r²SCAN gives tetragonal ScTi$_2$Ni$_9$ in P4/mmm, no. 123 a volume of 11.7 Å^3/atom.
r²SCAN+rVV10 predicts that monoclinic Sr$_2$CaSnSe$_4$ in P2/m, no. 10 has a mean Bader effective charge Q$_B$ of Sr of 1.49 e, a mean Bader effective charge Q$_B$ of Ca of 1.51 e, a mean Bader effective charge Q$_B$ of Sn of 0.96 e and a mean Bader effective charge Q$_B$ of Se of -1.36 e.
r²SCAN+rVV10 shifted to the HSE06 gap gives Al(NO3)3·6H2O in C2/c a principal refractive index at 589 nm (17° from a) of 1.51, a principal refractive index at 589 nm (axis inclined 14° to c) of 1.57 and a refractive index at 589 nm for light polarized along b of 1.61.
r²SCAN+rVV10 predicts that rhombohedral tantalum diselenide in R$\bar{3}$m, no. 166 has a Ta–Se nearest-neighbor distance of 2.59 angstrom.